RPBE on r2SCAN geometries run on W (Pm-3n), vacancy-mediated Ru diffusion, on W's site, paired with a vacancy of W (remark: not checked against measurements) finished: migration barrier (in all three dimensions) = 3.00 eV, top of the highest hop in which the guest moves (above the lowest guest-vacancy pair) = 2.94 eV, solute-vacancy binding energy (positive if they attract) = 0.19 eV
r²SCAN run on vacant Zr site on the Si/Zr-terminated (111) facet of ZrSi (structure type CrB), ideal cut, lowest-energy termination (remark: this method missed its lab check on pure metals' adatoms; the path runs obliquely to this direction) finished: migration barrier (along [1-10]) = 2.66 eV, activation energy of diffusion, formation plus migration (along [1-10], stoichiometric crystal at 300 °C) = 3.91 eV, migration barrier (across [1-10]) = 2.66 eV, activation energy of diffusion, formation plus migration (across [1-10], stoichiometric crystal at 300 °C) = 3.91 eV
GGA-PBEsol run on monoclinic ZrO2 (P21/c), Ge migration by the vacancy mechanism, path: the lowest for long-range travel along one line, on Zr's site, paired with a vacancy of Zr, charge -4 (remark: not checked against measurements) finished: migration barrier = 2.39 eV
RPBE on r2SCAN geometries run on NiSi (Pnma), vacancy-mediated Mo diffusion, on Ni's site, paired with a vacancy of Ni, axes b < a < c (remark: not checked against measurements; activation energies built on it missed their lab check) finished: migration barrier (along [010]) = 1.95 eV, upper bound on the migration barrier (in all three dimensions) = 2.33 eV, top of the highest hop in which the guest moves (above the lowest guest-vacancy pair) = 1.95 eV
HSE run on wurtzite AlN, diffusion of interstitial Hf, path: the lowest for long-range travel within one plane, charge +2 (remark: not checked against measurements) finished: migration barrier = 2.51 eV
r²SCAN run on face-centered cubic Rh, vanadium–vacancy pair moving on the Rh sublattice, path: the lowest for long-range travel finished: migration barrier = 1.59 eV
HSE run on 4H-SiC (P63mc), Fe migration by the interstitial mechanism, path: the lowest for long-range travel within one plane, charge +2 (remark: a change of spin could lower the barrier; not checked against measurements) finished: migration barrier = 2.48 eV
r²SCAN run on ZrN (Fm-3m), diffusion of interstitial Pt (remark: not checked against measurements) finished: migration barrier (in all three dimensions) = 1.92 eV, solution energy at the highest saddle (against bulk Pt) = 10.01 eV, energy of the true interstitial above the lowest form, where it takes a host atom's site = 1.41 eV, migration barrier as a true interstitial, never resting on a host atom's site = 0.51 eV
RPBE on r2SCAN geometries run on TiC (Fm-3m), diffusion of interstitial Mn (remark: not checked against measurements) finished: migration barrier (in all three dimensions) = 0.50 eV, solution energy at the highest saddle (against bulk Mn) = 6.46 eV
r²SCAN run on Al3Ni (Pnma), Ni vacancy (remark: this method missed its lab check on diffusion in compounds; a lower path may exist) finished: migration barrier (along a) = 2.72 eV, activation energy of diffusion, formation plus migration (along a, stoichiometric crystal at 300 °C) = 3.84 eV, migration barrier (along c) = 2.72 eV, activation energy of diffusion, formation plus migration (along c, stoichiometric crystal at 300 °C) = 3.84 eV
RPBE run on Mo adatom on Si-terminated A15 Mo3Si(110), ideal cut, lowest-energy termination (remark: the same calculation in r2SCAN missed its lab check on pure metals' adatoms; uses lower magnetic states in which it wasn't relaxed) finished: migration barrier (along [001]) = 0.61 eV, activation energy of diffusion, formation plus migration (along [001], stoichiometric crystal at 300 °C) = 1.78 eV
r²SCAN run on rhombohedral perovskite LaAlO3, diffusion of interstitial Cu, path: the lowest for long-range travel, charge +2 (remark: not checked against measurements) finished: migration barrier = 2.15 eV
GGA-PBEsol run on Al vacancy on Al/Y-terminated D019 Al3Y(0001), ideal cut (remark: the same calculation in r2SCAN missed its lab check on pure metals' adatoms; this ideal face wouldn't be stable in equilibrium) finished: migration barrier = 0.87 eV, activation energy of diffusion, formation plus migration (stoichiometric crystal at 300 °C) = 1.43 eV
RPBE run on Cu (Fm-3m), Pt–vacancy pair moving on the Cu sublattice, path: the lowest for long-range travel finished: migration barrier = 1.07 eV
RPBE run on diffusion of the Ni self-interstitial in bulk NiSi2 (remark: the same calculation in r2SCAN missed its lab check; a path might leave an antisite behind) finished: migration barrier = 1.40 eV
RPBE on r2SCAN geometries run on Hf (P63/mmc), vacancy-mediated Ru diffusion, on Hf's site, paired with a vacancy of Hf (remark: not checked against measurements) finished: migration barrier (within the (001) plane) = 0.73 eV, upper bound on the migration barrier (in all three dimensions) = 0.78 eV, top of the highest hop in which the guest moves (above the lowest guest-vacancy pair) = 0.73 eV, solute-vacancy binding energy (positive if they attract) = 0.13 eV
RPBE run on IrAl (Pm-3m), Ir vacancy (remark: the same calculation in r2SCAN missed its lab check on diffusion in compounds) finished: migration barrier = 4.20 eV
RPBE run on the Al vacancy on Al/Rh-terminated CsCl-type RhAl(211), ideal cut (remark: the same calculation in r2SCAN missed its lab check on pure metals' adatoms; this ideal face wouldn't be stable in equilibrium) finished: migration barrier (along [01-1]) = 1.57 eV, activation energy of diffusion, formation plus migration (along [01-1], stoichiometric crystal at 300 °C) = 2.59 eV, migration barrier (across [01-1]) = 2.68 eV, activation energy of diffusion, formation plus migration (across [01-1], stoichiometric crystal at 300 °C) = 3.71 eV
RPBE run on diffusion of the interstitial Cu along the Σ3 (112)[1-10] symmetric tilt grain boundary in rock-salt TiN (remark: not checked against measurements) finished: migration barrier (along [1-10]) = 1.74 eV
optB86b-vdW on r2SCAN geometries run on Nb4N3 (I4/mmm), Al migration by the interstitial mechanism (remark: not checked against measurements) finished: migration barrier (within the (001) plane) = 3.12 eV, upper bound on the migration barrier (in all three dimensions) = 4.36 eV, solution energy at the highest saddle (against bulk Al) = 7.78 eV
PBEsol on r2SCAN geometries run on TaSi2 (P6222), vacancy-mediated Pt diffusion, on Si's site, paired with a vacancy of Si (remark: not checked against measurements; activation energies built on it missed their lab check) finished: migration barrier (along [001]) = 0.88 eV, upper bound on the migration barrier (in all three dimensions) = 0.89 eV, top of the highest hop in which the guest moves (above the lowest guest-vacancy pair) = 0.88 eV
PBEsol on r2SCAN geometries run on TaN (P-6m2), diffusion of interstitial Co (remark: not checked against measurements) finished: migration barrier (in all three dimensions) = 4.33 eV, solution energy at the highest saddle (against bulk Co) = 10.63 eV
r²SCAN run on WC (P-6m2), vacancy-mediated Mo diffusion, on W's site, paired with a vacancy of W (remark: not checked against measurements; activation energies built on it missed their lab check) finished: migration barrier (within the (001) plane) = 3.99 eV, upper bound on the migration barrier (in all three dimensions) = 4.01 eV, top of the highest hop in which the guest moves (above the lowest guest-vacancy pair) = 3.71 eV
GGA-PBEsol run on diffusion of the Al vacancy along the Σ7 (321)[-111] symmetric tilt grain boundary in CsCl-type NiAl (remark: not checked against measurements) finished: migration barrier (along [-111]) = 1.45 eV, migration barrier (along [1-45]) = 1.45 eV, migration barrier in the easiest direction minus the bulk's = -0.46 eV, migration barrier in the easiest direction minus the bulk's, plus the segregation energy = -0.94 eV
r²SCAN run on single Al vacancy at the Al-terminated Ru2Al3(001) surface (Os2Al3 type), ideal cut, lowest-energy termination (remark: this method missed its lab check on pure metals' adatoms; uses lower magnetic states in which it wasn't relaxed) finished: migration barrier = 1.52 eV, activation energy of diffusion, formation plus migration (stoichiometric crystal at 300 °C) = 3.39 eV
r²SCAN run on ferroelectric orthorhombic HfO2, diffusion of interstitial S, path: the lowest for long-range travel along one line, charge -2 (remark: not checked against measurements) finished: migration barrier = 1.04 eV
r²SCAN run on diffusion of the Si vacancy along the (211) twin boundary in C11b MoSi2 (remark: not checked against measurements) finished: migration barrier (along [1-20]) = 0.84 eV, migration barrier (along [21-5]) = 0.84 eV, migration barrier in the easiest direction minus the bulk's = 0.26 eV, migration barrier in the easiest direction minus the bulk's, plus the segregation energy = -1.17 eV
optB86b-vdW on r2SCAN geometries run on Al3Sc (Pm-3m), Ge migration by the vacancy mechanism, on Al's site, paired with a vacancy of Al (remark: not checked against measurements; activation energies built on it missed their lab check) finished: migration barrier (in all three dimensions) = 1.08 eV, top of the highest hop in which the guest moves (above the lowest guest-vacancy pair) = 0.87 eV
RPBE run on lone ruthenium atom adsorbed on the (11-21) plane of its own hcp crystal (Ru), in a larger cell of 140 sites, ideal cut (remark: the same calculation in r2SCAN missed its lab check; this ideal face wouldn't be stable in equilibrium) finished: migration barrier (along [1-10]) = 0.94 eV, migration barrier (across [1-10]) = 0.94 eV
GGA-PBEsol run on aluminum adatom on the aluminum-terminated (103) face of D0_22-type Al3Ti, ideal cut, lowest-energy termination (remark: the same calculation in r2SCAN missed its lab check on pure metals' adatoms; this ideal face wouldn't be stable in equilibrium) finished: migration barrier (along [010]) = 0.74 eV, migration barrier (across [010]) = 0.97 eV
RPBE run on CaSi2 (R-3m), Si vacancy (remark: the same calculation in r2SCAN missed its lab check on diffusion in compounds; a lower path may exist) finished: migration barrier (along c) = 4.55 eV, activation energy of diffusion, formation plus migration (along c, stoichiometric crystal at 300 °C) = 5.37 eV
HSE run on alpha-quartz SiO2 (P3221), Cr migration by the interstitial mechanism, path: the lowest for long-range travel along one line, charge 0 (remark: not checked against measurements) finished: migration barrier = 1.03 eV